Computed values

| Compound | Symmetry | System | Theory | Remark | Result |
|---|---|---|---|---|---|
| adsorbed CH4 on β-Ga2O3(010) after fluorination to 2.9 terminal plus 8.7 bridging F per nm² | - | molecularly adsorbed at 0.73 per nm² | rev-vdW-DF2//r²SCAN+rVV10 | not checked against measurements; the surface is metastable, as it has a lower form | E_ad (negative values indicate attraction to the surface) -0.19 eV |
| bare TiN(100) | - | reaction [C4H9S]* + MoOCl4 → Cl* + [C4H9S]MoOCl3 at a full inhibitor layer of butanethiol (bound by BuSH → C4H9S* + ½ H2; 5.6 per nm²), 1.78 nm² cell, gas at 10 Pa | transition-state theory on optB88-vdW//r²SCAN+rVV10 | not checked against measurements; from a constrained structure, not a true saddle; in the adsorbed product the ligand only bridges to the surface; its electronic state is in doubt; other bonds change too; the adsorbed precursor is ionized, so this holds only at about one per cell; the products lie above the transition state; the reference layer relaxed to a lower form; the top may be a constrained point on the way into the layer; with estimated vibrations | lg(r_net / s⁻¹) per site, competing pathways excluded, T = 250 °C -11.3; lg(r_net / s⁻¹) per site, competing pathways excluded, T = 400 °C -9.2; lg(r_net / s⁻¹) per site, competing pathways excluded, T = 550 °C -7.9 |
| clean (110) facet of W | - | tetrakis(dimethylamido)zirconium adsorbed on a full inhibitor layer of acetic acid (bound by AcOH → C2H3O2* + ½ H2; 7.4 per nm²), less one molecule per cell,, simulation cell cross-section 1.48 nm² | transition-state theory on optB88-vdW//r²SCAN+rVV10 | not checked against measurements; with estimated vibrations | log10[k_des,mol (s⁻¹)] at 150 °C 11.6 |
| wurtzite AlN | P63mc | Ge migration by the interstitial mechanism, path: the lowest for long-range travel within one plane, charge 0 | GGA-PBEsol | a rival form or path lies close; not checked against measurements | minimum eigenvalue of ΔP_ij = P_ij(saddle) − ⟨P_ij(ground state)⟩, averaged over orientations, P being the elastic dipole tensor (positive for expansion) -13.3 eV; ΔP_2 (ΔP_1 ≤ ΔP_2 ≤ ΔP_3), principal values of the saddle-point elastic dipole minus the orientation-averaged ground-state dipole, positive = expansive -0.6 eV; highest principal value of the activation elastic dipole tensor (saddle point minus orientation-averaged ground state, positive for expansion) 14.0 eV |
| amorphous HfO2 with 6.7 OH per nm² | - | reaction O-H* + HfI4 → O-HfI3* + HI at a full inhibitor layer of trimethoxy(propyl)silane (bound by Si(nPr)(OMe)3 + H* → SiC5H13O2* + CH4O; 2.5 per nm²), 1.19 nm² cell, gas at 10 Pa | transition-state theory on rev-vdW-DF2//r²SCAN+rVV10 | not checked against measurements; one patch of a glass that a learned potential made; the separated products may be too high; with estimated vibrations | E_a,des of the gaseous product at 250 °C (Arrhenius) 0.36 eV; common logarithm of k_des in s⁻¹ for the volatile product at 250 °C 12.0 |
| ScAl7N8 | No. 8 | interstitial boron (B_i), alloy with an ordered atomic arrangement | DD-RSH-CAM | a lower state may be missing; this method missed its lab check | (+3/+2) triple donor level above the valence band 3.06 eV; (+3/+2) triple donor level below the conduction band 2.96 eV; (+2/+1) double donor level above the valence band 3.56 eV; (+2/+1) double donor level below the conduction band 2.45 eV; (-2/-3) triple acceptor level above the valence band 5.54 eV; (-2/-3) triple acceptor level below the conduction band 0.47 eV |
| rutile TiO2 with 1 Zr for Ti in 8 formula units | - | (101) film clamped to the lattice of RuO2, space group P1, the ideal rutile cell's axes | DFT-LDA | the same calculation in r2SCAN+rVV10 missed its lab check; functionals disagree on whether it's polar; for one orientation of the dopants; the cell is polar, so this may be a frozen ferroelectric's response; r2SCAN+rVV10 missed a lab check of how strain shifts anatase's soft mode; undoped rutile TiO2 comes out much too soft | soft-mode frequency along the a axis 26 cm-1; b-axis soft-mode frequency 43 cm-1; ω_soft (E ∥ c) 43 cm-1; soft-mode fraction of the ionic dielectric constant along a 0.16; soft-mode fraction of the ionic dielectric constant along b 0.48; relative weight of the soft mode in the phonon part of the permittivity (E ∥ c) 0.22 |
| aqueous conversion of [Mn(C2O4)(H2O)4] (octahedral, sextet, ligand bound by 2 carboxyl O) to [Mn(C2O4)(H2O)5] (pentagonal bipyramidal, sextet, ligand bound by 2 carboxyl O) | - | balanced by liquid water; ligand, in any protonation state: oxalate | ωB97M-V/SMD//B3LYP-D4 with 12 explicit outer waters and a learned potential's vibrations | not checked against measurements; unsure by about 10 kJ/mol | ΔG° at 25 °C 20.0 kJ mol⁻¹ |